At the DFT-HSE06 level, the Hf$_\text{Si}$–B$_\text{Si}$ center in β-silicon nitride (in its lowest form at each charge) (remark: the supercell may bias an open shell's anisotropy; it may have changed its form; not checked against measurements) shows an ε(0/-1) − E$_{VBM}$ at +2% biaxial (001) strain of 0.848 eV.

At the DFT-HSE06 level, the W$_\text{Hf}$–Mg$_\text{Hf}$ center in ordered Hf$_{0.5}$Zr$_{0.5}$O$_{2}$ (Pc) (an ordered alloy, in its lowest form at each charge) (remark: the supercell may bias an open shell's anisotropy; its two charges lie on unlike sites or axes; it may have changed its form; not checked against measurements) shows an ε(0/-1) − E$_{VBM}$ at +2% biaxial (001) strain of 3.545 eV.